Simulation summary

According to PET-MAD-S 1.6 (machine-learned potential), a neutral P monovacancy (site 1 of 2) in Y8P3S4 [C2/m, No. 12] (30 atoms per supercell, pure elements as reference) has an E_form of 4.02 eV.
According to r2SCAN, Sn substituting for In (site 3 of 4) in In4AlP4As [Imm2] (1 in 12) has an energy of substitution of 1.58 eV.
At the PBEsol level, a neutral O interstitial in Ba2MgSbO6 [Fm-3m] (30-atom cell) shows a DOS within ~0.4 eV of EF of 0.558 states/eV per atom.
According to mBEEF, the (110) facet of Mg-Pt-In compound MgPtIn [F-43m, No. 216] (d_slab = 6.7 Å) (remark: doubtful) has a DOS within ~0.2 eV of EF of 0.464 states/eV per atom.
At the HSE06 level, a neutral Nb vacancy (site 1 of 3) in TaNb3O10 [P1] (28-atom cell) shows a theoretical largest spacing between adjacent energy levels near the Fermi level of 3.897 eV, a theoretical highest occupied to lowest unoccupied eigenvalue gap of 3.897 eV, a M_tot per cell of 1 Bohr magnetons and a maximum site-projected spin moment of 0.410 Bohr magnetons.
According to vdW-DF2, the (010) facet of Zr2Mo3Ge4 (zirconium molybdenum germanide) [P2_1/c, No. 14] (d_slab = 10.2 Å) has a theoretical band-gap energy of 0.00 eV.
At the r2SCAN+SOC level, a neutral P monovacancy (site 1 of 7) in Ta3W2Mo2P7 (tantalum tungsten molybdenum phosphide) [P3m1, No. 156] (42 atoms per supercell, pure elements as reference) shows an E_form of 3.36 eV.
According to SCAN+rVV10, the InAlAsSb (110) surface [Pmn2_1, No. 31] (d_slab = 15.0 Å) (remark: doubtful: it includes the strain energy of another functional's geometry) has a surface energy per unit area of 0.62 J m⁻².